At the HSE06 with spin–orbit coupling level, PdP$_2$ (palladium diphosphide) (No. 15) shows an intrinsic conductivity normalised by the relaxation time τ at 600 K of 0.0011 ×10¹⁸ per Ω m s and an intrinsic conductivity normalised by the relaxation time τ at 900 K of 0.048 ×10¹⁸ per Ω m s.
At the r²SCAN with spin–orbit coupling level, MgHf$_3$Co$_8$ (No. 156) shows a magnetic anisotropy energy density of -0.34 MJ/m³ and a magnetocrystalline anisotropy energy of -0.043 meV per magnetic atom.
At the DFT (r2SCAN) level, WFe2Pt9 (P4/mmm) shows a η$_Q$(W) of 0.07.
At the r²SCAN+rVV10 with HSE06 band edges level, Ba substituting for B in hexagonal boron nitride (at the chemical potential limit most favorable to the defect) shows a formation energy with the Fermi level at midgap of 6.06 eV.
According to r²SCAN with spin–orbit coupling, TaCo$_2$Ir (No. 119) has an orbital moment of Ta for c-axis magnetisation of 0.001 μ_B, an orbital moment of Ir for c-axis magnetisation of 0.023 μ_B, a tantalum orbital moment m$_{orb}$ for S ∥ a of -0.003 μ_B and an iridium orbital moment m$_{orb}$ for S ∥ a of 0.019 μ_B.
At the DFT (r2SCAN) level, WFe14Al (P4/mmm) shows a bulk modulus K of 178 GPa.
At the r²SCAN with HSE06 band edges level, Gd substituting for La in BaLa$_2$PtO$_5$ (No. 127) (at the chemical potential limit most favorable to the defect) (remark: further charges may be stable) shows a formation energy at the VBM for charge state 0 of 0.18 eV.
At the r²SCAN+rVV10 level, BiInTe$_2$ (No. 160) shows a DOS at the Fermi level (SOC included) of 0.04 per eV per atom.
According to DFT (r2SCAN), CsHgRhF$_6$ (No. 149) has a magnitude of the Hg quadrupole coupling constant of 152 MHz and a highest-frequency Hg NQR line of 76.2 MHz.
According to DFT (r2SCAN), the Mössbauer hyperfine parameters of 193Ir in Y$_2$NiIrZn (No. 44) has an electric quadrupole splitting at the iridium nucleus of -4.89 mm/s, an electric field gradient (EFG) V$_{zz}$ at iridium nuclei of -28.1 ×10²¹ V/m² and a η$_Q$(Ir) of 0.90.
According to r²SCAN with spin–orbit coupling, CoGa (No. 12) has a magnetic anisotropy energy density of 0.0074 MJ/m³ and a magnetocrystalline anisotropy energy of 0.0011 meV per magnetic atom.
At the DFT (r2SCAN) level, Sr$_2$ScGaS$_5$ (No. 36) shows a one-dimensional rms displacement of Sr atoms at 298 K of 0.104 angstrom, a one-dimensional rms displacement of Sc atoms at 298 K of 0.090 angstrom, a one-dimensional rms displacement of Ga atoms at 298 K of 0.093 angstrom and a one-dimensional rms displacement of S atoms at 298 K of 0.094 angstrom.
According to hybrid DFT (HSE06), Ce2H2BrCl3 (P3m1) has a theoretical bandgap energy of 4.12 eV.
According to DFT (r2SCAN), AuRhF$_6$ (No. 148) has an electric field gradient (EFG) V$_{zz}$ at gold nuclei of -2.08 ×10²¹ V/m², a η$_Q$(Au) of 0.00, a magnitude of the Au quadrupole coupling constant of 27.5 MHz and a highest-frequency Au NQR line of 13.8 MHz.
At the DFT (r2SCAN) level, La$_8$YMg$_2$ (No. 12) shows an electric field gradient (EFG) V$_{zz}$ at yttrium nuclei of 3.38 ×10²¹ V/m², a η$_Q$(Y) of 0.19, an electric field gradient (EFG) V$_{zz}$ at magnesium nuclei of 0.18 ×10²¹ V/m², a η$_Q$(Mg) of 0.04, a magnitude of the Mg quadrupole coupling constant of 0.866 MHz and a highest-frequency Mg NQR line of 0.260 MHz.
At the DFT (r2SCAN) level, La$_4$IrSn$_8$ (No. 25) shows an electric field gradient (EFG) V$_{zz}$ at iridium nuclei of 2.44 ×10²¹ V/m², a η$_Q$(Ir) of 0.80, a magnitude of the Ir quadrupole coupling constant of 48.2 MHz and a highest-frequency Ir NQR line of 26.5 MHz.
According to r²SCAN+rVV10 with HSE06 band edges, cubic C(110) on orthorhombic Pb$_3$O$_4$(100) (remark: this method missed its lab check) has a band offset VBM(C) − VBM(Pb$_3$O$_4$) of -0.01 eV and a band offset CBM(C) − CBM(Pb$_3$O$_4$) of 3.58 eV.
According to HSE06 with spin–orbit coupling, electron transport in La$_2$Cu$_2$O$_2$SeS (No. 99) has a maximum PF/τ at 600 K with a Seebeck coefficient of at least 100 μV/K in magnitude of 19 ×10¹⁰ W/(m K² s).
According to DFT (r2SCAN), Sc$_2$HfAuN (No. 123) has an electric field gradient (EFG) V$_{zz}$ at hafnium nuclei of -31.9 ×10²¹ V/m².
At the DFT (r2SCAN) level, La$_6$PtAg$_5$ (No. 65) shows an electric field gradient (EFG) V$_{zz}$ at platinum nuclei of 4.24 ×10²¹ V/m² and a η$_Q$(Pt) of 0.83.
According to r²SCAN+rVV10, HgCdTeS (R3m) has an electric field gradient (EFG) V$_{zz}$ at mercury nuclei of -3.08 ×10²¹ V/m², a η$_Q$(Hg) of 0.00, a magnitude of the Hg quadrupole coupling constant of 28.8 MHz and a highest-frequency Hg NQR line of 14.4 MHz.
According to r²SCAN with spin–orbit coupling, Sc$_6$Fe$_2$Te (No. 71) has a magnetic anisotropy energy density of 0.022 MJ/m³ and a magnetocrystalline anisotropy energy of 0.013 meV per magnetic atom.
According to r²SCAN with spin–orbit coupling, WCo$_5$Pt$_6$ (No. 65) has a magnetic anisotropy energy density of 0.16 MJ/m³ and a magnetocrystalline anisotropy energy of 0.033 meV per magnetic atom.
According to DFT (r2SCAN), Ba$_4$AgP (No. 123) has an electric field gradient (EFG) V$_{zz}$ at phosphorus nuclei of -0.45 ×10²¹ V/m² and a η$_Q$(P) of 0.00.